{"formula": "gas-phase electron-impact dissociative ionization e + MoCl(OH) → Mo(OH)⁺ + Cl + 2e", "xc": "B2GP-PLYP-D3(BJ)//ωB97X-D3(BJ)", "remark": "not checked against measurements", "thermochemical reaction threshold ΔE(0 K) [eV]": 11.74}
{"formula": "reaction in which H₂O₂ oxidizes the Ge–Si bond of Ge(OSiH₃)(SiH₃)₂-SiH₃, a molecular model of SiGe underneath its native oxide, in water", "case": "3 further explicit waters, etchant at 1 mol/L, multistep oxidation", "xc": "ωB97M-V/SMD//B3LYP-D4", "remark": "this method missed its lab check", "electronic complexation energy (reactant complex minus separated reactants) [kJ mol⁻¹]": -33.5, "ΔE_elec of TS1 (Si–O formation, H transfer) vs. separated reactants [kJ mol⁻¹]": 24.3, "electronic energy of the first intermediate relative to the separated reactants (with the bond whole) [kJ/mol]": 11.0, "electronic energy of the second intermediate relative to the separated reactants (with the bond broken and nothing in its place) [kJ/mol]": 4.6, "electronic energy of the third transition state relative to the separated reactants (Ge-O forms, O-O breaks and 2 H transfers) [kJ/mol]": 35.7, "product complex (PC) electronic energy relative to infinitely separated reactants [kJ mol⁻¹]": -481.6}
{"formula": "an isolated pair of neutral N and Ru atoms", "case": "lowest electronic state found, classical scattering by the repulsive part of the potential, by centre-of-mass energy", "xc": "scalar-relativistic ωB97M-V", "remark": "not checked against measurements", "σMT(E = 100 eV) [Å²]": 2.34, "σMT(E = 300 eV) [Å²]": 1.49, "σMT(E = 1000 eV) [Å²]": 0.752, "σMT(E = 3000 eV) [Å²]": 0.336}
{"formula": "the reaction CCH2CHC* → CCHCHC* + H* on Ir(211)", "xc": "optB88-vdW//rev-vdW-DF2", "remark": "not checked against measurements", "ΔEr (each adsorbed species calculated separately) [eV]": -0.15}
{"formula": "La-doped layered hexagonal Al₀.₇₅Sc₀.₂₅N (8.33% of cation sites, layers held flat)", "case": "clamped to the wurtzite phase's (0001) plane at +1% biaxial strain, one quasi-random Al32Sc12La4N48 cell", "xc": "r2SCAN+rVV10", "volume per cation [Å^3]": 22.19, "c/a ratio": 1.394, "average biaxial film stress σf (compressive negative) [GPa]": -18.1}
{"formula": "freestanding (101)-oriented tetragonal ZrO₂ (P42/nmc) thin film with a thickness of 6 cation layers", "case": "indexed on a 3.6 × 3.6 × 5.2 Å cell, bare, doped with 1 Ge for Zr per 45 Å² cell, dopants in the second cation layer", "xc": "r2SCAN+rVV10", "remark": "not checked against measurements", "Ge dissolution energy from rutile-phase GeO₂, with monoclinic ZrO₂ as by-product [eV per Ge]": 0.219, "dopant-induced shift in the vacuum-level step ΔE_vac (dopant side minus far side) [eV]": -0.22}
{"formula": "amorphous indium gallium zinc oxide with an atomic ratio of In:Ga:Zn = 4:2:3", "case": "O atom (bonded to 1 In, 2 Ga and 1 Zn; 3.39 Å from the defect) at an O vacancy holding one H (charge -1; as H on metal; the missing O was bonded to 2 In and 1 Ga; nearest metals In at 1.9 Å, In at 2.1 Å, Ga at 2.9 Å, In at 3.1 Å and Ga at 3.2 Å)", "xc": "HSE06 on r2SCAN geometries", "remark": "such values missed their lab check; a learned potential made the glass; it may ionize in a larger cell; metals trap two of the electrons, and in HSE06 such forms are almost never as stable as charge +1; includes a lasting rearrangement of the glass", "NQCC C_Q for ¹⁷O [MHz]": 1.89}
{"formula": "Mg in place of Al at the 180° domain wall on (21-30) in wurtzite AlN", "case": "an IDB* with a kink every 2½ cells, whose step moves those kinks, charge -1, one defect per 123 Å² of wall", "xc": "r2SCAN+rVV10", "remark": "not checked against measurements; uncorrected for its images' field, which can attract the wall", "easier-direction activation barrier for a domain-wall step across the defect [eV]": 1.215, "barrier to the wall stepping through the defect in the less favorable direction [eV]": 1.223, "overall energy barrier for the domain wall to pass the defect, easier direction [eV]": 1.588, "overall activation energy for the domain wall to cross the defect, harder direction [eV]": 1.623}